Computed values

PBEsol gives a lead-on-tantalum substitution in trigonal TaSi2 (tantalum disilicide) (P3212, no. 153) (sublattice concentration 1/9) a density of states within about 0.4 eV of the Fermi level of 0.322 states/eV per atom. HISS gives a titanium-on-gold substitution in hexagonal NbAu2 (P6/mmm, no. 191) (sublattice concentration 1/18) a density of states within about 0.4 eV of the Fermi level of 0.304 states/eV per atom, a spin polarisation near the Fermi level of 12.01 % and a largest spin moment on one atom of 1.296 μB. r2SCAN predicts that orthorhombic Ca3PdGe3 (Cmcm, no. 63) has a density of states within about 0.4 eV of the Fermi level of 0.349 states/eV per atom. MS1 predicts that a neutral iridium vacancy (4-fold site) in tetragonal La2MnIr3Si4 (P-4m2, no. 115) (30 atoms/cell) has a density of states within about 0.4 eV of the Fermi level of 0.571 states/eV per atom, a spin polarisation near the Fermi level of -2.69 %, a net spin moment of the cell of 10.6 μB and a largest spin moment on one atom of 3.627 μB. rMS-RPBEl predicts that Fe substituting for Ag in PtAg3 (Pm-3m) (16.7% Fe) has a density of states within about 0.4 eV of the Fermi level of 0.422 states/eV per atom, a spin polarisation near the Fermi level of -37.40 %, a net spin moment of the cell of 3.597 μB and a largest spin moment on one atom of 3.227 μB. r2SCAN gives a lithium-on-rhodium substitution in tetragonal Ti2Rh (I4/mmm, no. 139) (sublattice concentration 1/9) a density of states within about 0.4 eV of the Fermi level of 0.609 states/eV per atom. MS2 predicts that cubic Mg2YAu (F-43m, no. 216) has a density of states within about 0.4 eV of the Fermi level of 0.506 states/eV per atom. BEEF-vdW gives NiAs-type SnCu (P63/mmc, no. 194) a density of states within about 0.4 eV of the Fermi level of 0.356 states/eV per atom. HSE06 predicts that Y4Zn3Ga (R-3m) has a density of states within about 0.4 eV of the Fermi level of 0.598 states/eV per atom. SOGGA11 gives a neutral barium vacancy in tetragonal Ba2In7Al (P-4m2, no. 115) (30 atoms/cell) a density of states within about 0.4 eV of the Fermi level of 0.312 states/eV per atom. HSE06 predicts that tetragonal YRh4CuGa2 (P4/mmm, no. 123) has a density of states within about 0.4 eV of the Fermi level of 0.319 states/eV per atom. PBEsol predicts that Pt substituting for Pd in NbPdSi (Pnma) (1 in 8) has a density of states within about 0.4 eV of the Fermi level of 0.566 states/eV per atom.